Computed values

r2SCAN predicts that Rb$_{4}$Tc$_{6}$S$_{13}$ in C2/c has a formation energy of -0.97 eV/atom.

r2SCAN predicts that La2Mg4IrCu in Amm2 has a formation energy of -0.34 eV/atom.

r2SCAN predicts that CoNi$_{4}$Pt$_{7}$ in P$\bar{1}$ has a formation energy of -0.09 eV/atom.

r2SCAN predicts that KP$_{4}$N$_{7}$ in Pmn2$_{1}$ has a formation energy of -0.64 eV/atom.

r2SCAN+U gives MgFe$_{2}$F$_{6}$ in Pnnm a formation energy of -2.92 eV/atom.

r2SCAN+U+rVV10 predicts that CsCo$_{2}$PdCl$_{8}$ in R$\bar{3}$ has a formation energy of -1.07 eV/atom.

r2SCAN predicts that ZrPo in P63/mmc has a formation energy of -0.51 eV/atom.

r2SCAN predicts that YTi$_{2}$Ni$_{9}$ in P4/mmm has a formation energy of -0.35 eV/atom.

r2SCAN gives Na$_{6}$O(PO$_{4}$)I in F$\bar{4}$3m a formation energy of -2.00 eV/atom.

r2SCAN predicts that Lu$_{6}$Si$_{4}$O$_{17}$ in P2/c has a formation energy of -3.56 eV/atom.

r2SCAN predicts that Fr$_{2}$LuAgF$_{6}$ in Fm$\bar{3}$m has a formation energy of -3.17 eV/atom.

r2SCAN+U predicts that MgRhPuO$_{6}$ in P$\bar{3}$1c has a formation energy of -2.10 eV/atom.

r2SCAN gives V$_{6}$InGe in Pm$\bar{3}$ a formation energy of -0.15 eV/atom.

r2SCAN+rVV10 gives BaPd2P in I41/amd a formation energy of -0.82 eV/atom.

r2SCAN+rVV10 gives Rb2PoBr2Cl4 in I4/m a formation energy of -1.51 eV/atom.

r2SCAN+U gives BaNiF$_{5}$ in Immm a formation energy of -2.93 eV/atom.